First-principles data

* bond-breaking step that turns adsorbed CH3CO into adsorbed CH3C plus oxygen adatom on Al/Co-terminated CoAl(110): optB88-vdW//rev-vdW-DF2 (remark: the same calculation in rev-vdW-DF2 missed its lab check) activation barrier relative to the adsorbed reactant 0.44 eV
* the reactant complex of the gas-phase protolysis ScCl3 + (CH3)2NNH2 → Sc(CH3N(CH3)NH)Cl2 + HCl, singlet: PBE0-D3(BJ)//ωB97X-D3(BJ) (remark: not checked against measurements) enthalpy at 298 K with respect to the infinitely separated reactants -177.7 kJ/mol
* dissociation of adsorbed BH into adsorbed B and H on Rh(111) with 13.9 preadsorbed F atoms per nm², supercell area of 1.01 nm²: RPBE//rev-vdW-DF2 (remark: an adsorbed state may be short-lived; only an estimate, as no saddle converged) activation barrier relative to the adsorbed reactant 2.21 eV
* gaseous CFCOH, 10 Pa in 100 Pa N2: unimolecular rate theory on PBE0-D3(BJ) (remark: the same calculation in ωB97M-V missed its lab check on main-group rates; faster routes may be missing) upper bound on the total one-step unimolecular decomposition rate constant, as log10(k/s⁻¹), at 100 °C -22.1, upper bound on the total one-step unimolecular decomposition rate constant, as log10(k/s⁻¹), at 200 °C -14.7, upper bound on the total one-step unimolecular decomposition rate constant, as log10(k/s⁻¹), at 300 °C -10.1, upper bound on the total one-step unimolecular decomposition rate constant, as log10(k/s⁻¹), at 400 °C -6.8, lower-limit temperature for total one-step unimolecular decomposition at 0.01 s⁻¹ 645 °C
* amorphous SiO2 with 4.1 OH/nm², reaction MoF6 → MoF5* + F* at a full inhibitor layer of butylphosphonic acid (bound by BuPO3H2 + OH* → PC4H10O3* + H2O; 3.4 per nm²), less one molecule per cell,, surface cell area 1.45 nm², p = 10 Pa: transition-state theory on optB88-vdW//r2SCAN+rVV10 (remark: not checked against measurements; an unconfirmed saddle; one patch of a glass that a learned potential made; the product can fall back, so it assumes a further step that takes 1 s; the slab has a lower form; with estimated vibrations) log₁₀ of the net reaction rate per surface site (s⁻¹) at 250 °C, side reactions ignored -11.4, log₁₀ of the net reaction rate per surface site (s⁻¹) at 400 °C, side reactions ignored -12.0, log₁₀ of the net reaction rate per surface site (s⁻¹) at 550 °C, side reactions ignored -12.4
* low-density amorphous InGaZnO4 (5.24 g/cm³), O atom (bonded to 1 In, 1 Ga and 1 Zn; 2.87 Å from the defect) at an O vacancy (charge +2; the missing O was bonded to 2 In, 1 Ga and 1 Zn; nearest metals Zn at 1.9 Å, Ga at 2.0 Å, In at 2.3 Å, In at 3.1 Å and In at 3.6 Å): r2SCAN meta-GGA (remark: not checked against measurements; a learned potential made the glass; includes a lasting rearrangement of the glass; without the cell's charged background, about 0.2 eV higher per unit of positive charge; with the core hole its sign may differ) initial-state contribution to the O 1s binding energy shift from the average over O atoms in the defect-free film -0.20 eV, initial-state contribution to the O 1s binding energy shift, referenced to the same atom with no defect present -0.20 eV
* amorphous 4:1:1 indium-gallium-zinc oxide, metal with a share of the trapped electrons at an O vacancy holding one H (charge -1; with two electrons trapped on metals): LAK ΔSCF on r2SCAN geometries (remark: not checked against measurements; a learned potential made the glass; most sites may ionize in a larger cell; some sites aren't minima in HSE06; some sites include a lasting rearrangement of the glass; most sites are probably less stable than at charge +1) 1σ scatter in ΔE_B(In 3d) over 13 sites where the atom is In 0.24 eV
* pristine monoclinic HfO2(-111), intact adsorbed EtOH, coverage = 0.76/nm2: r2SCAN on r2SCAN+rVV10 geometries vacuum level with the adsorbate relative to that of the adsorbate-free surface -0.48 eV
* Si–N bond scission by NH4⁺/HF2⁻ in water for the SiF3-N(SiH3)2 cluster model of silicon nitride, associative reaction path, 1 M etchant as a preformed complex, 3 added explicit waters: ωB97M-V/C-PCM//B3LYP-D4 (remark: this method missed its lab check) Gibbs free energy of association of the separated reactants into the reactant complex at 25 °C 34.2 kJ/mol, free energy of intermediate 1 (adduct) at 25 °C with respect to the separated reactants -15.5 kJ/mol, ΔG(TS2, Si–F formation + H transfer) vs. separated reactants at 25 °C 15.1 kJ/mol, ΔG(separated reactants → adduct Int2) at 25 °C 9.6 kJ/mol, ΔG(separated reactants → TS3) at 25 °C with 2 H transfers in TS3 12.6 kJ/mol, Int3 adduct free energy vs. free reactants (25 °C) -58.1 kJ/mol
* gas-phase reaction Si(CH3)3(N(CH3)2) + cyclo[OSiH2OSiH2OSiH2] → Si(CH3)3(OSiH2OSiH2OSiH2N(CH3)2), second reactant: a molecular model of a siloxane ring of three Si; surface modeled: silica: ωB97X-D3(BJ) ΔS‡(298 K, 1 bar) relative to separated reactants on the singlet surface -213.3 J/(mol K), zero-point energy of the singlet transition state relative to the separated reactants 11.0 kJ/mol
* clean Mo(110) vs. SiOCH modelled as methylated a-SiO2 with 2.8 Si-CH3/nm² and 1.4 OH/nm², initial uptake of MoCl5 after the inhibitor ethanol (100 Pa; a full layer wherever it stays), precursor gas at 10 Pa: transition-state theory on rev-vdW-DF2//r2SCAN+rVV10 (no better than guessing on published processes) (remark: this method missed its lab check on sticking probabilities; first steps on ideal surfaces, not a film's selectivity; one patch of a glass that a learned potential made; the slab may have a lower form; this approach missed its lab check on selectivity; uptake on Mo(110) is rough; uptake on SiOCH is rough) base-10 logarithm of the uptake rate on Mo(110) relative to SiOCH at 250 °C 4.2, base-10 logarithm of the uptake rate on Mo(110) relative to SiOCH at 400 °C 4.3, base-10 logarithm of the uptake rate on Mo(110) relative to SiOCH at 550 °C 4.4
* isolated slab with 6 metal-atom layers built from bulk P42/nmc ZrO2 in the (001) orientation, Miller indices refer to a 3.6 × 3.6 × 5.2 Å cell, 1 O per 26 Å² cell on each surface replaced by 2 Cl each: HSE06 on r2SCAN+rVV10 geometries (remark: not checked against measurements; it may have no barrier to the lower form; only metastable; the k-mesh can miss a band edge) two-surface average ionization energy (IE) 8.73 eV, electron affinity E_vac − E_C (avg. of both sides) 4.36 eV, calculated bandgap energy (counting any surface states) 4.38 eV
* bare Si(100) slab with p(2×2) buckled dimer rows, etch step (*Si)2(*SiF)SiF → the surface without it + SiF2(g) (SiF2 leaving, with its neighbour's F; once the site has reacted with 1 F2), 1.18 nm² supercell: HSE06-D3(BJ)//r2SCAN+rVV10 (remark: r2SCAN+rVV10 missed its lab check on desorption; for the first to leave a perfect terrace; its electronic state is in doubt; other bonds change too) desorption energy of the volatile product 1.86 eV
* the gas-phase protolysis Pt(acac)2 + HCOOH → Pt(HCOO)(acac) + Hacac, Hacac: acetylacetone (enol), acac: acetylacetonate: ωB97X-D3(BJ) entropy of reaction at 298 K and 1 bar 21.5 J/(mol K), ZPE correction to ΔH_rxn -0.5 kJ/mol
* one Bi atom on free-standing graphene with a 21.8° tilt boundary of pentagons and heptagons: rev-vdW-DF2 on r2SCAN+rVV10 geometries (remark: not checked against measurements; assumes that the spin changes freely) energy barrier for passing through the monolayer from the landing site 9.60 eV
* adsorbate-free Mo(110), N atom (in C10H24MoN3; bonded to 2 C and Mo) of reacted Mo(NtBu)2(NMe2)2 (split into C10H24MoN3 (on Mo) and C2H6N (on Mo)), coverage = 0.65/nm2: PBEsol ΔSCF on r2SCAN+rVV10 geometries (remark: its lab check passed, but had no case like this; other products may be lower) N 1s core-level binding energy (CLBE, Fermi-level reference, aligned to one measured peak) 398.16 eV
* short-circuited Ru(0001)/Pca2_1-Hf0.5Zr0.5O2(111)/Ru(0001) heterostructure, 6 cation layers, ordered alloy, hcp Ru strained to match the film, abrupt interfaces, single domain, P referenced to cubic fluorite, 1/2 extra H per outermost cation at the top interface, P pointing away from that interface: r2SCAN+rVV10 (remark: not checked against measurements) out-of-plane electric field in the film (negative when opposite to the polarization) 0.9 MV/cm
* GeH(GeH3)2–OH + HCl reaction in water (Ge–O cleavage, cluster model of Ge), associative reaction path, 1 M etchant as a preformed complex, 3 added explicit waters: ωB97M-V/SMD//B3LYP-D4 (remark: this method missed its lab check; no saddle was found, so a constrained structure stands in for it) relative electronic energy of TS2 (Ge-O scission, separated reactants as zero) -59.0 kJ/mol
* SiBr3N(CH3)2* → SiBr2N(CH3)2* + Br* on Si-terminated TiSi(210) (b < c < a): rev-vdW-DF2 (remark: this method missed its lab check; the saddle is mainly another motion than the bond's breaking) activation barrier relative to the adsorbed reactant 0.26 eV, TS energy vs. gas-phase reactant -0.77 eV
* WC-type TaN, migration of the Ge_Ta–V_Ta pair, path: the lowest for long-range travel within one plane: r2SCAN meta-GGA (remark: a rival form or path lies close; not checked against measurements) migration volume (positive if pressure raises the barrier) 3.8 Å3, dE_m/dε for in-plane biaxial strain, (001) plane (ε > 0 in tension) -155 meV/%, lowest (signed) strain coefficient of the migration energy among orientations, under uniaxial tension along [100] -81 meV/%, upper limit over orientations of the slope of hopping barrier versus tensile strain, uniaxial loading along [100] -4 meV/%
* amorphous InZnO_x (In/Zn = 1/3), O atom (bonded to 4 Zn; 3.73 Å from the defect) at interstitial H (charge -1; as H on metal; nearest metals Zn at 1.7 Å, Zn at 1.7 Å, Zn at 2.5 Å, Zn at 2.7 Å and Zn at 2.8 Å): r2SCAN meta-GGA (remark: such values missed their lab check; a learned potential made the glass; usually not the lowest form at this charge) NQCC C_Q for ¹⁷O 1.51 MHz, quadrupolar asymmetry 0.45
* layer of atomic F on the Al/Sc-terminated Al3Sc(111) surface, F coverage of 10.3 atoms/nm²: BEEF-vdW on rescaled rev-vdW-DF2 geometries (remark: the same calculation in rev-vdW-DF2 missed its lab check on pure metals; metastable, as a structure with a displaced host atom lies lower) mean adsorption energy per F atom (F taken from gaseous HF minus ½ H2, negative if exothermic) -1.74 eV
* Cl atom elimination from InCl(OH)2 upon gas-phase electron capture to leave the In(OH)2⁻ anion: ωB97M-V//ωB97X-D3(BJ) (remark: not checked against measurements) thermochemical threshold at 0 K 1.39 eV
* additional O atom in a-Mo2C, not ZPE-corrected, mean across cells: r2SCAN meta-GGA (remark: not checked against measurements; a learned potential made the glass) absorption energy per atom at the most stable site relative to triplet-state O2 gas -2.56 eV
* reaction [Si(C2HO4)(OH)3(H2O)](aq) ⇌ [Si(C2O4)(OH)3]⁻(aq) + H2O + H⁺(aq), ligand, in any protonation state: oxalate: r2SCAN-D4/SMD//B3LYP-D4 with 12 explicit outer waters (remark: the same calculation in ωB97M-V/SMD missed its lab check; the method's mean absolute error on like measurements is 2.6 log units) acid dissociation constant (pKa) at 25 °C -2.4
* amorphous Ga-Zn oxide (Ga:Zn = 5:1), Ga atom (with a share of the trapped electrons; neighbours O at 1.88, 1.93 and 1.94 Å; nearest metal Ga at 2.47 Å; 2.36 Å from the defect) at interstitial H (charge -1; as a hydroxyl; nearest metals Ga at 2.4 Å, Ga at 2.4 Å, Zn at 2.9 Å, Ga at 2.9 Å and Ga at 3.3 Å): r2SCAN meta-GGA (remark: not checked against measurements; a learned potential made the glass; metals trap two of the electrons, and in HSE06 such forms are almost never as stable as charge +1; without the cell's charged background, about 0.2 eV higher per unit of positive charge; with the core hole its sign may differ) initial-state contribution to the Ga 1s binding energy shift from the average over Ga atoms in the defect-free film 0.22 eV, initial-state contribution to the Ga 1s binding energy shift, referenced to the same atom with no defect present 0.49 eV
* O at the Σ11 (332) symmetric tilt boundary about [1-10] in fcc Cu, interstitially segregated, 0.83 solute atoms per square nanometre: r2SCAN + Landauer transport (remark: this method missed its lab check on pure metals' clean boundaries; may not be converged) solute contribution to the specific grain boundary resistance 0.084 fΩ m², specific resistance 0.267 fΩ m², 1 − T̄ (T̄ = mean electron transmission probability) 23.0 %, specific Landauer conductance (per unit area) 0.8630 ×10¹⁵ S/m²
* PtAl2 in #225, vacancy on the Pt sublattice: PBEsol + dilute-defect thermodynamics (remark: the same calculation in r2SCAN missed its lab check on diffusion in compounds) apparent defect formation energy at 300 °C, stoichiometric composition 1.59 eV, effective formation energy at 300 °C with 0.2 at.% excess Al 0.88 eV, effective formation energy at 300 °C with 0.2 at.% excess Pt 1.95 eV
* substitutional N at the O site in a-InGaZnO with In:Ga:Zn = 10:1:1, oxygen site, original nearest neighbors: Zn 2.03 Å, In 2.13 Å, In 2.16 Å, In 2.37 Å: HSE06 hybrid DFT (remark: a learned potential made the glass; not checked against measurements, and a related check on crystals missed; one site in one model) V_O filling energy per ½N2 (charge 0 vacant, -1 occupied, ε_F at the CBM, negative if energy is released) 0.97 eV, V_O filling energy per ½N2 (charge +2 vacant, -1 occupied, ε_F at the CBM, negative if energy is released) 1.50 eV
* CsCl-type RuAl(110) with one adsorbed Al atom per cell, 101 Å² surface cell: r2SCAN meta-GGA (remark: not checked against measurements) k∥-conserving fraction of electron reflection 0.75, probability of electron reflection into another band 0.32
* wurtzite GaN, Ge-H pair (Ge_Ga–H_i), spin magnetic moments of 1 and 0 μB in charge states +1 and 0, respectively, metastable in charge state 0: DD-r2SCAN (remark: one charge is never the lowest (negative U); the pair isn't bound at some charges; such barriers missed their lab check, and real ones can be far lower) E_b (Marcus), electron capture, q = +1 0.00 eV, classical barrier to hole trapping by the defect in charge state 0, from configuration-coordinate curves 1.32 eV, activation barrier for capture of a hole at charge 0, Marcus model 1.05 eV
* zinc-blende InP, Pt substitutional on In, in the q = -1 charge state: r2SCAN meta-GGA (remark: rough, as its electronic state depends on the k-points) smallest eigenvalue of the on-site force-constant matrix of Pt 6.3 eV/Å², on-site force constant of Pt along the intermediate principal axis 11.5 eV/Å², Pt self-force constant along the stiffest principal axis 11.5 eV/Å²